Computed values

Within unimolecular rate theory on PBE0-D3(BJ), gaseous CH3N(CH3)CH2CH2NCH2 (10 Pa in 100 Pa of N2) (remark: the same calculation in ωB97M-V missed its lab check on main-group rates; faster routes may be missing) is found to have an upper bound on the total one-step unimolecular decomposition rate constant, as log10(k/s⁻¹), at 100 °C of -16.7, an upper bound on the total one-step unimolecular decomposition rate constant, as log10(k/s⁻¹), at 200 °C of -9.3, an upper bound on the total one-step unimolecular decomposition rate constant, as log10(k/s⁻¹), at 300 °C of -4.2, an upper bound on the total one-step unimolecular decomposition rate constant, as log10(k/s⁻¹), at 400 °C of -0.6 and a T at which k$_{uni}$,max = 0.01 s⁻¹ (upper bound, all one-step unimolecular decomposition channels) of 355 °C.
Within unimolecular rate theory on ωB97M(2)//PBE0-D3(BJ), gaseous AlH2(EtCp) (10 Pa in 100 Pa of N2) (remark: the same calculation in ωB97M-V missed its lab check on main-group rates) is found to have an upper bound on the total one-step unimolecular decomposition rate constant, as log10(k/s⁻¹), at 100 °C of -15.8, an upper bound on the total one-step unimolecular decomposition rate constant, as log10(k/s⁻¹), at 200 °C of -9.6, an upper bound on the total one-step unimolecular decomposition rate constant, as log10(k/s⁻¹), at 300 °C of -5.6, an upper bound on the total one-step unimolecular decomposition rate constant, as log10(k/s⁻¹), at 400 °C of -2.8 and a T at which k$_{uni}$,max = 0.01 s⁻¹ (upper bound, all one-step unimolecular decomposition channels) of 435 °C.
gaseous cyclo[CH(CH3)CH2CH2CH2CH2] (10 Pa in 100 Pa of N2) was studied in unimolecular rate theory on CCSD(T)//PBE0-D3(BJ) (remark: the same calculation in ωB97M-V missed its lab check on main-group rates; faster routes may be missing), where its upper bound on the total one-step unimolecular decomposition rate constant, as log10(k/s⁻¹), at 100 °C equals -31.2, its upper bound on the total one-step unimolecular decomposition rate constant, as log10(k/s⁻¹), at 200 °C equals -20.5, its upper bound on the total one-step unimolecular decomposition rate constant, as log10(k/s⁻¹), at 300 °C equals -13.6, its upper bound on the total one-step unimolecular decomposition rate constant, as log10(k/s⁻¹), at 400 °C equals -8.7 and its T at which k$_{uni}$,max = 0.01 s⁻¹ (upper bound, all one-step unimolecular decomposition channels) equals 610 °C.
Within unimolecular rate theory on PBE0-D3(BJ), gaseous PtI2 (10 Pa in 100 Pa of N2) (remark: the same calculation in ωB97M-V missed its lab check on main-group rates; spin-orbit coupling is treated only roughly) is found to have an upper bound on the total one-step unimolecular decomposition rate constant, as log10(k/s⁻¹), at 100 °C of -22.9, an upper bound on the total one-step unimolecular decomposition rate constant, as log10(k/s⁻¹), at 200 °C of -15.9, an upper bound on the total one-step unimolecular decomposition rate constant, as log10(k/s⁻¹), at 300 °C of -11.4, an upper bound on the total one-step unimolecular decomposition rate constant, as log10(k/s⁻¹), at 400 °C of -8.3 and a T at which k$_{uni}$,max = 0.01 s⁻¹ (upper bound, all one-step unimolecular decomposition channels) of 780 °C.
Within unimolecular rate theory on ωB97M-V//PBE0-D3(BJ), gaseous Co(acac)3 (10 Pa in 100 Pa of N2, acac: acetylacetonate) (remark: this method missed its lab check on main-group rates; the fastest channel needs a change of spin, so may be far slower) is found to have an upper bound on the total one-step unimolecular decomposition rate constant, as log10(k/s⁻¹), at 100 °C of -1.6, an upper bound on the total one-step unimolecular decomposition rate constant, as log10(k/s⁻¹), at 200 °C of 3.7, an upper bound on the total one-step unimolecular decomposition rate constant, as log10(k/s⁻¹), at 300 °C of 6.5, an upper bound on the total one-step unimolecular decomposition rate constant, as log10(k/s⁻¹), at 400 °C of 6.8 and a T at which k$_{uni}$,max = 0.01 s⁻¹ (upper bound, all one-step unimolecular decomposition channels) of 95 °C.
gaseous Rh(EtCp)(chd) (10 Pa in 100 Pa of N2, chd: 1,3-cyclohexadiene) was studied in unimolecular rate theory on ωB97M-V//PBE0-D3(BJ) (remark: this method missed its lab check on main-group rates; faster routes may be missing; the fastest channel needs a change of spin, so may be far slower; unsure, as CCSD(T) disagrees), where its upper bound on the total one-step unimolecular decomposition rate constant, as log10(k/s⁻¹), at 100 °C equals -22.3, its upper bound on the total one-step unimolecular decomposition rate constant, as log10(k/s⁻¹), at 200 °C equals -13.1, its upper bound on the total one-step unimolecular decomposition rate constant, as log10(k/s⁻¹), at 300 °C equals -7.1, its upper bound on the total one-step unimolecular decomposition rate constant, as log10(k/s⁻¹), at 400 °C equals -2.9 and its T at which k$_{uni}$,max = 0.01 s⁻¹ (upper bound, all one-step unimolecular decomposition channels) equals 425 °C.
gaseous ZrF3 (10 Pa in 100 Pa of N2) was studied in unimolecular rate theory on PBE0-D3(BJ) (remark: the same calculation in ωB97M-V missed its lab check on main-group rates; a ground state's spin is unsure), where its upper bound on the total one-step unimolecular decomposition rate constant, as log10(k/s⁻¹), at 100 °C equals -76.8, its upper bound on the total one-step unimolecular decomposition rate constant, as log10(k/s⁻¹), at 200 °C equals -57.7, its upper bound on the total one-step unimolecular decomposition rate constant, as log10(k/s⁻¹), at 300 °C equals -45.3 and its upper bound on the total one-step unimolecular decomposition rate constant, as log10(k/s⁻¹), at 400 °C equals -36.7.
gaseous ZnCl2 (10 Pa in 100 Pa of N2) was studied in unimolecular rate theory on CCSD(T)//PBE0-D3(BJ) (remark: the same calculation in ωB97M-V missed its lab check on main-group rates), where its upper bound on the total one-step unimolecular decomposition rate constant, as log10(k/s⁻¹), at 100 °C equals -48.4, its upper bound on the total one-step unimolecular decomposition rate constant, as log10(k/s⁻¹), at 200 °C equals -35.9, its upper bound on the total one-step unimolecular decomposition rate constant, as log10(k/s⁻¹), at 300 °C equals -27.8 and its upper bound on the total one-step unimolecular decomposition rate constant, as log10(k/s⁻¹), at 400 °C equals -22.1.
Within unimolecular rate theory on PBE0-D3(BJ), gaseous WOI4 (10 Pa in 100 Pa of N2) (remark: the same calculation in ωB97M-V missed its lab check on main-group rates) is found to have an upper bound on the total one-step unimolecular decomposition rate constant, as log10(k/s⁻¹), at 100 °C of -1.5, an upper bound on the total one-step unimolecular decomposition rate constant, as log10(k/s⁻¹), at 200 °C of 1.4, an upper bound on the total one-step unimolecular decomposition rate constant, as log10(k/s⁻¹), at 300 °C of 3.0, an upper bound on the total one-step unimolecular decomposition rate constant, as log10(k/s⁻¹), at 400 °C of 4.1 and a T at which k$_{uni}$,max = 0.01 s⁻¹ (upper bound, all one-step unimolecular decomposition channels) of 85 °C.
Within unimolecular rate theory on PBE0-D3(BJ), gaseous Al(CH2CHCH2)(C2H5)2 (10 Pa in 100 Pa of N2) (remark: the same calculation in ωB97M-V missed its lab check on main-group rates) is found to have an upper bound on the total one-step unimolecular decomposition rate constant, as log10(k/s⁻¹), at 100 °C of -6.2, an upper bound on the total one-step unimolecular decomposition rate constant, as log10(k/s⁻¹), at 200 °C of -2.1, an upper bound on the total one-step unimolecular decomposition rate constant, as log10(k/s⁻¹), at 300 °C of 0.5, an upper bound on the total one-step unimolecular decomposition rate constant, as log10(k/s⁻¹), at 400 °C of 2.4 and a T at which k$_{uni}$,max = 0.01 s⁻¹ (upper bound, all one-step unimolecular decomposition channels) of 205 °C.
Within unimolecular rate theory on r2SCAN-D4//PBE0-D3(BJ), gaseous CHCCHCHCHO (10 Pa in 100 Pa of N2) (remark: the same calculation in ωB97M-V missed its lab check on main-group rates; faster routes may be missing) is found to have an upper bound on the total one-step unimolecular decomposition rate constant, as log10(k/s⁻¹), at 100 °C of -27.4, an upper bound on the total one-step unimolecular decomposition rate constant, as log10(k/s⁻¹), at 200 °C of -18.0, an upper bound on the total one-step unimolecular decomposition rate constant, as log10(k/s⁻¹), at 300 °C of -11.8, an upper bound on the total one-step unimolecular decomposition rate constant, as log10(k/s⁻¹), at 400 °C of -7.5 and a T at which k$_{uni}$,max = 0.01 s⁻¹ (upper bound, all one-step unimolecular decomposition channels) of 590 °C.
gaseous Rh(C2H4)2(acac) (10 Pa in 100 Pa of N2, acac: acetylacetonate) was studied in unimolecular rate theory on ωB97M-V//PBE0-D3(BJ) (remark: this method missed its lab check on main-group rates), where its upper bound on the total one-step unimolecular decomposition rate constant, as log10(k/s⁻¹), at 100 °C equals -3.4, its upper bound on the total one-step unimolecular decomposition rate constant, as log10(k/s⁻¹), at 200 °C equals 1.4, its upper bound on the total one-step unimolecular decomposition rate constant, as log10(k/s⁻¹), at 300 °C equals 4.4, its upper bound on the total one-step unimolecular decomposition rate constant, as log10(k/s⁻¹), at 400 °C equals 6.1 and its T at which k$_{uni}$,max = 0.01 s⁻¹ (upper bound, all one-step unimolecular decomposition channels) equals 125 °C.
Within unimolecular rate theory on PBE0-D3(BJ), gaseous IrH(CO)4 (10 Pa in 100 Pa of N2) (remark: the same calculation in ωB97M-V missed its lab check on main-group rates) is found to have an upper bound on the total one-step unimolecular decomposition rate constant, as log10(k/s⁻¹), at 100 °C of 0.5, an upper bound on the total one-step unimolecular decomposition rate constant, as log10(k/s⁻¹), at 200 °C of 3.1, an upper bound on the total one-step unimolecular decomposition rate constant, as log10(k/s⁻¹), at 300 °C of 4.6, an upper bound on the total one-step unimolecular decomposition rate constant, as log10(k/s⁻¹), at 400 °C of 5.4 and a T at which k$_{uni}$,max = 0.01 s⁻¹ (upper bound, all one-step unimolecular decomposition channels) of 45 °C.
Within unimolecular rate theory on ωB97M-V//PBE0-D3(BJ), gaseous CH3CHNC(CH3)NC(CH2)CH3 (10 Pa in 100 Pa of N2) (remark: this method missed its lab check on main-group rates; faster routes may be missing) is found to have an upper bound on the total one-step unimolecular decomposition rate constant, as log10(k/s⁻¹), at 100 °C of -26.0, an upper bound on the total one-step unimolecular decomposition rate constant, as log10(k/s⁻¹), at 200 °C of -16.3, an upper bound on the total one-step unimolecular decomposition rate constant, as log10(k/s⁻¹), at 300 °C of -9.9, an upper bound on the total one-step unimolecular decomposition rate constant, as log10(k/s⁻¹), at 400 °C of -5.4 and a T at which k$_{uni}$,max = 0.01 s⁻¹ (upper bound, all one-step unimolecular decomposition channels) of 505 °C.
Within unimolecular rate theory on ωB97M(2)//PBE0-D3(BJ), gaseous IrH(PF3)4 (10 Pa in 100 Pa of N2) (remark: the same calculation in ωB97M-V missed its lab check on main-group rates) is found to have an upper bound on the total one-step unimolecular decomposition rate constant, as log10(k/s⁻¹), at 100 °C of -4.1, an upper bound on the total one-step unimolecular decomposition rate constant, as log10(k/s⁻¹), at 200 °C of 1.1, an upper bound on the total one-step unimolecular decomposition rate constant, as log10(k/s⁻¹), at 300 °C of 4.5, an upper bound on the total one-step unimolecular decomposition rate constant, as log10(k/s⁻¹), at 400 °C of 6.3 and a T at which k$_{uni}$,max = 0.01 s⁻¹ (upper bound, all one-step unimolecular decomposition channels) of 135 °C.
gaseous CH3CH(CH3)NCHCH3 (10 Pa in 100 Pa of N2) was studied in unimolecular rate theory on PBE0-D3(BJ) (remark: the same calculation in ωB97M-V missed its lab check on main-group rates; faster routes may be missing), where its upper bound on the total one-step unimolecular decomposition rate constant, as log10(k/s⁻¹), at 100 °C equals -21.4, its upper bound on the total one-step unimolecular decomposition rate constant, as log10(k/s⁻¹), at 200 °C equals -12.6, its upper bound on the total one-step unimolecular decomposition rate constant, as log10(k/s⁻¹), at 300 °C equals -6.8, its upper bound on the total one-step unimolecular decomposition rate constant, as log10(k/s⁻¹), at 400 °C equals -2.8 and its T at which k$_{uni}$,max = 0.01 s⁻¹ (upper bound, all one-step unimolecular decomposition channels) equals 425 °C.
Within unimolecular rate theory on ωB97M-V//PBE0-D3(BJ), gaseous IrCl(CO)3 (10 Pa in 100 Pa of N2) (remark: this method missed its lab check on main-group rates) is found to have an upper bound on the total one-step unimolecular decomposition rate constant, as log10(k/s⁻¹), at 100 °C of -2.8, an upper bound on the total one-step unimolecular decomposition rate constant, as log10(k/s⁻¹), at 200 °C of 0.7, an upper bound on the total one-step unimolecular decomposition rate constant, as log10(k/s⁻¹), at 300 °C of 2.7, an upper bound on the total one-step unimolecular decomposition rate constant, as log10(k/s⁻¹), at 400 °C of 3.9 and a T at which k$_{uni}$,max = 0.01 s⁻¹ (upper bound, all one-step unimolecular decomposition channels) of 115 °C.
gaseous cyclo[CH(CH(CH3)2)CH2CH2CH(CH3)CH2CH2] (10 Pa in 100 Pa of N2) was studied in unimolecular rate theory on r2SCAN-D4//PBE0-D3(BJ) (remark: the same calculation in ωB97M-V missed its lab check on main-group rates; faster routes may be missing), where its upper bound on the total one-step unimolecular decomposition rate constant, as log10(k/s⁻¹), at 100 °C equals -20.5, its upper bound on the total one-step unimolecular decomposition rate constant, as log10(k/s⁻¹), at 200 °C equals -11.6, its upper bound on the total one-step unimolecular decomposition rate constant, as log10(k/s⁻¹), at 300 °C equals -5.8, its upper bound on the total one-step unimolecular decomposition rate constant, as log10(k/s⁻¹), at 400 °C equals -1.7 and its T at which k$_{uni}$,max = 0.01 s⁻¹ (upper bound, all one-step unimolecular decomposition channels) equals 390 °C.
Within unimolecular rate theory on ωB97M-V//PBE0-D3(BJ), gaseous RhF6 (10 Pa in 100 Pa of N2) (remark: this method missed its lab check on main-group rates; faster routes may be missing) is found to have an upper bound on the total one-step unimolecular decomposition rate constant, as log10(k/s⁻¹), at 100 °C of -5.1, an upper bound on the total one-step unimolecular decomposition rate constant, as log10(k/s⁻¹), at 200 °C of -1.2, an upper bound on the total one-step unimolecular decomposition rate constant, as log10(k/s⁻¹), at 300 °C of 1.2, an upper bound on the total one-step unimolecular decomposition rate constant, as log10(k/s⁻¹), at 400 °C of 2.8 and a T at which k$_{uni}$,max = 0.01 s⁻¹ (upper bound, all one-step unimolecular decomposition channels) of 175 °C.
gaseous Cu(P(CH3)3)Cp (10 Pa in 100 Pa of N2) was studied in unimolecular rate theory on CCSD(T)//PBE0-D3(BJ) (remark: the same calculation in ωB97M-V missed its lab check on main-group rates), where its upper bound on the total one-step unimolecular decomposition rate constant, as log10(k/s⁻¹), at 100 °C equals -13.8, its upper bound on the total one-step unimolecular decomposition rate constant, as log10(k/s⁻¹), at 200 °C equals -6.9, its upper bound on the total one-step unimolecular decomposition rate constant, as log10(k/s⁻¹), at 300 °C equals -2.4, its upper bound on the total one-step unimolecular decomposition rate constant, as log10(k/s⁻¹), at 400 °C equals 0.7 and its T at which k$_{uni}$,max = 0.01 s⁻¹ (upper bound, all one-step unimolecular decomposition channels) equals 310 °C.
Within unimolecular rate theory on r2SCAN-D4//PBE0-D3(BJ), gaseous SiBr3N(CH3)2 (10 Pa in 100 Pa of N2) (remark: the same calculation in ωB97M-V missed its lab check on main-group rates) is found to have an upper bound on the total one-step unimolecular decomposition rate constant, as log10(k/s⁻¹), at 100 °C of -25.4, an upper bound on the total one-step unimolecular decomposition rate constant, as log10(k/s⁻¹), at 200 °C of -15.9, an upper bound on the total one-step unimolecular decomposition rate constant, as log10(k/s⁻¹), at 300 °C of -9.7, an upper bound on the total one-step unimolecular decomposition rate constant, as log10(k/s⁻¹), at 400 °C of -5.3 and a T at which k$_{uni}$,max = 0.01 s⁻¹ (upper bound, all one-step unimolecular decomposition channels) of 505 °C.
Within unimolecular rate theory on ωB97M-V//PBE0-D3(BJ), gaseous MoCl4 (10 Pa in 100 Pa of N2) (remark: this method missed its lab check on main-group rates) is found to have an upper bound on the total one-step unimolecular decomposition rate constant, as log10(k/s⁻¹), at 100 °C of -28.2, an upper bound on the total one-step unimolecular decomposition rate constant, as log10(k/s⁻¹), at 200 °C of -19.1, an upper bound on the total one-step unimolecular decomposition rate constant, as log10(k/s⁻¹), at 300 °C of -13.3, an upper bound on the total one-step unimolecular decomposition rate constant, as log10(k/s⁻¹), at 400 °C of -9.4 and a T at which k$_{uni}$,max = 0.01 s⁻¹ (upper bound, all one-step unimolecular decomposition channels) of 755 °C.
Within unimolecular rate theory on r2SCAN-D4//PBE0-D3(BJ), gaseous MoF5 (10 Pa in 100 Pa of N2) (remark: the same calculation in ωB97M-V missed its lab check on main-group rates; faster routes may be missing) is found to have an upper bound on the total one-step unimolecular decomposition rate constant, as log10(k/s⁻¹), at 100 °C of -44.1, an upper bound on the total one-step unimolecular decomposition rate constant, as log10(k/s⁻¹), at 200 °C of -29.7, an upper bound on the total one-step unimolecular decomposition rate constant, as log10(k/s⁻¹), at 300 °C of -21.5 and an upper bound on the total one-step unimolecular decomposition rate constant, as log10(k/s⁻¹), at 400 °C of -15.8.
Within unimolecular rate theory on r2SCAN-D4//PBE0-D3(BJ), gaseous RuCl3 (10 Pa in 100 Pa of N2) (remark: the same calculation in ωB97M-V missed its lab check on main-group rates; spin-orbit coupling is treated only roughly) is found to have an upper bound on the total one-step unimolecular decomposition rate constant, as log10(k/s⁻¹), at 100 °C of -24.7, an upper bound on the total one-step unimolecular decomposition rate constant, as log10(k/s⁻¹), at 200 °C of -16.9, an upper bound on the total one-step unimolecular decomposition rate constant, as log10(k/s⁻¹), at 300 °C of -12.0, an upper bound on the total one-step unimolecular decomposition rate constant, as log10(k/s⁻¹), at 400 °C of -8.5 and a T at which k$_{uni}$,max = 0.01 s⁻¹ (upper bound, all one-step unimolecular decomposition channels) of 755 °C.
Within unimolecular rate theory on CCSD(T)//PBE0-D3(BJ), gaseous cyclo[C(CHCH3)CHCHCHCH] (10 Pa in 100 Pa of N2) (remark: the same calculation in ωB97M-V missed its lab check on main-group rates; faster routes may be missing) is found to have an upper bound on the total one-step unimolecular decomposition rate constant, as log10(k/s⁻¹), at 100 °C of -30.4, an upper bound on the total one-step unimolecular decomposition rate constant, as log10(k/s⁻¹), at 200 °C of -20.5, an upper bound on the total one-step unimolecular decomposition rate constant, as log10(k/s⁻¹), at 300 °C of -14.0, an upper bound on the total one-step unimolecular decomposition rate constant, as log10(k/s⁻¹), at 400 °C of -9.4 and a T at which k$_{uni}$,max = 0.01 s⁻¹ (upper bound, all one-step unimolecular decomposition channels) of 660 °C.
gaseous SiBr2Cl2 (10 Pa in 100 Pa of N2) was studied in unimolecular rate theory on CCSD(T)//PBE0-D3(BJ) (remark: the same calculation in ωB97M-V missed its lab check on main-group rates), where its upper bound on the total one-step unimolecular decomposition rate constant, as log10(k/s⁻¹), at 100 °C equals -35.6, its upper bound on the total one-step unimolecular decomposition rate constant, as log10(k/s⁻¹), at 200 °C equals -24.8, its upper bound on the total one-step unimolecular decomposition rate constant, as log10(k/s⁻¹), at 300 °C equals -18.0 and its upper bound on the total one-step unimolecular decomposition rate constant, as log10(k/s⁻¹), at 400 °C equals -13.3.